DFT results

Calculations on TaMo3Se8 (Imm2) (+1% biaxial strain in the (010) plane) with GFN1-xTB (tight binding) yield a density of states within about 0.4 eV of the Fermi energy of 0.312 states/eV per atom, a strain energy E<sub>s</sub> of 2.013 meV atom⁻¹ and a mean in-plane stress (negative in compression) of 1.585 GPa. Calculations on MnP-type IrSi (Pnma) with revTPSS yield a density of states within about 0.4 eV of the Fermi energy of 0.389 states/eV per atom. With revTPSS, we obtain for Al12 Mo2 Nb1 Ta1 (Pmmm) a density of states within about 0.4 eV of the Fermi energy of 0.396 states/eV per atom. With r2SCAN+D3(BJ)-ATM, we obtain for K3 Nb1 Se9 Ta2 (P4/mmm) a density of states within about 0.4 eV of the Fermi energy of 0.366 states/eV per atom. Calculations on fcc Ru with DFT (LDA) yield a density of states within about 0.4 eV of the Fermi energy of 1.113 states/eV per atom. Calculations on Mo2 N3 W1 (P6<sub>3</sub>/mmc) with PW91 yield a density of states within about 0.4 eV of the Fermi energy of 0.460 states/eV per atom. Calculations on As1 Cu6 S8 Sb1 (Pm) with DFT (LDA) yield a density of states within about 0.4 eV of the Fermi energy of 0.312 states/eV per atom. With RPBE, we obtain for Li1 O5 Ta2 (Cmcm) a density of states within about 0.4 eV of the Fermi energy of 0.099 states/eV per atom. With DFT-PBE, we obtain for Fe6SnGe2Si3 (P3m1) (+3.6% uniaxial strain along [0001]) a density of states within about 0.4 eV of the Fermi energy of 0.808 states/eV per atom, a spin polarisation of the electronic states near the Fermi level of -55.52 % and a maximum site-projected spin moment of 1.294 μ_B. With DFT-r2SCAN, we obtain for TiTa2NbO8 (Immm) a density of states within about 0.4 eV of the Fermi energy of 0.497 states/eV per atom. Calculations on HfZr2NbO8 (Pmm2) (+1.2% biaxial strain in the (001) plane) with DFT-PBE (remark: doubtful: the average over energy may be far from the value at the Fermi level itself, and can even change the other way) yield a density of states within about 0.4 eV of the Fermi energy of 0.255 states/eV per atom. Calculations on Hf1 N2 Zr1 (P-6m2) (-3% [0001] uniaxial strain) with DFT-r2SCAN yield a density of states within about 0.4 eV of the Fermi energy of 0.216 states/eV per atom, a strain energy E<sub>s</sub> of 18.65 meV atom⁻¹ and a uniaxial tensile stress (negative in compression) of -16.84 GPa. Calculations on Fe1 Mn2 Ni9 (Cmmm) (+2% equibiaxial strain in (001)) with DFT-PBEsol yield a density of states within about 0.4 eV of the Fermi energy of 0.871 states/eV per atom, a spin polarisation of the electronic states near the Fermi level of -13.73 %, a maximum site-projected spin moment of 3.141 μ_B, a strain energy E<sub>s</sub> of 6.063 meV atom⁻¹ and a mean in-plane stress (negative in compression) of 4.723 GPa. Calculations on Mo2 Nb2 S1 Se7 (P3m1) (-0.8% [1-100] uniaxial strain) with DFT (LDA) yield a density of states within about 0.4 eV of the Fermi energy of 0.386 states/eV per atom. With DFT (LDA), we obtain for Fe2 Mn1 Pd4 Pt5 (Pmm2) a density of states within about 0.4 eV of the Fermi energy of 1.022 states/eV per atom, a spin polarisation of the electronic states near the Fermi level of -20.61 % and a maximum site-projected spin moment of 3.543 μ_B. With WC, we obtain for MnFeNi6 (P4/mmm) (at 2.5 GPa) a density of states within about 0.4 eV of the Fermi energy of 0.897 states/eV per atom, a spin polarisation of the electronic states near the Fermi level of -16.39 % and a maximum site-projected spin moment of 3.065 μ_B. Calculations on cubic perovskite SrCrO3 (Pm-3m) with DFT-PBEsol (remark: doubtful) yield a density of states within about 0.4 eV of the Fermi energy of 0.518 states/eV per atom. With DFT-PBEsol, we obtain for Hf3 O8 W1 (Amm2) (remark: doubtful) a density of states within about 0.4 eV of the Fermi energy of 0.366 states/eV per atom. Calculations on WVO4 (P21/c) (spins alternating (001) planes) with DFT-PBE yield a density of states within about 0.4 eV of the Fermi energy of 0.591 states/eV per atom, a maximum site-projected spin moment of 1.582 μ_B and a relative energy vs. FM start of 25.36 meV per V atom. With DFT-PBEsol, we obtain for Co3 Ni1 Si8 (Cmmm) (+0.8% equibiaxial strain in (001)) a density of states within about 0.4 eV of the Fermi energy of 0.263 states/eV per atom, a strain energy E<sub>s</sub> of 1.695 meV atom⁻¹ and a mean in-plane stress (negative in compression) of 2.642 GPa. Calculations on Hg1 S1 Te4 (Pmmn) (at a pressure of 6 GPa) with DFT-r2SCAN (remark: doubtful) yield a density of states within about 0.4 eV of the Fermi energy of 0.404 states/eV per atom. Calculations on Co3 Mo1 Nb3 Ru5 (Pmm2) (+2% [001] uniaxial strain) with WC yield a density of states within about 0.4 eV of the Fermi energy of 1.065 states/eV per atom. Calculations on Mo1 S8 Ti3 (P-6m2) (using the W<sub>3</sub>MoS<sub>8</sub> cell parameters) with DFT (LDA) yield a density of states within about 0.4 eV of the Fermi energy of 0.303 states/eV per atom. Calculations on Fe1 Mn1 Ni1 Pt1 (Pmmm) (-2.4% equibiaxial strain in (001)) with DFT (LDA) yield a density of states within about 0.4 eV of the Fermi energy of 1.153 states/eV per atom, a maximum site-projected spin moment of 2.556 μ_B, a strain energy E<sub>s</sub> of 14.95 meV atom⁻¹ and a mean in-plane stress (negative in compression) of -8.757 GPa. Calculations on C4 Ge2 Pb3 Si3 (P3m1) (using the Sn<sub>3</sub>Si<sub>3</sub>C<sub>4</sub>Ge<sub>2</sub> cell parameters) with DFT (LDA) yield a density of states within about 0.4 eV of the Fermi energy of 0.185 states/eV per atom. With MS2, we obtain for Li2 Sn5 (P4/mbm) (remark: doubtful: the k-mesh, or the interpolation on it, may be too coarse) a density of states within about 0.4 eV of the Fermi energy of 0.336 states/eV per atom. Calculations on Hf1 N3 Nb2 (P2/m) (at a pressure of 15 GPa) with WC yield a density of states within about 0.4 eV of the Fermi energy of 0.380 states/eV per atom. With DFT-r2SCAN, we obtain for Mo2 S8 Ti1 W1 (P-6m2) a density of states within about 0.4 eV of the Fermi energy of 0.133 states/eV per atom. Calculations on Hf1 Mo1 O8 W1 Zr1 (P2) with DFT-r2SCAN yield a density of states within about 0.4 eV of the Fermi energy of 0.208 states/eV per atom, a spin polarisation of the electronic states near the Fermi level of -41.64 % and a maximum site-projected spin moment of 2.302 μ_B. With LAK, we obtain for Hf1 N3 Ta1 Zr1 (P-3m1) a density of states within about 0.4 eV of the Fermi energy of 0.356 states/eV per atom. Calculations on Co3 Zn2 (R-3m) (ferromagnetic (11-20) sheets with alternating magnetization) with DFT-PBEsol yield a density of states within about 0.4 eV of the Fermi energy of 1.482 states/eV per atom and a maximum site-projected spin moment of 0.913 μ_B. With DFT (LDA), we obtain for O8 Ta1 V3 (Amm2) (+1% [010] uniaxial strain) a density of states within about 0.4 eV of the Fermi energy of 0.473 states/eV per atom, a spin polarisation of the electronic states near the Fermi level of 55.90 % and a maximum site-projected spin moment of 1.086 μ_B.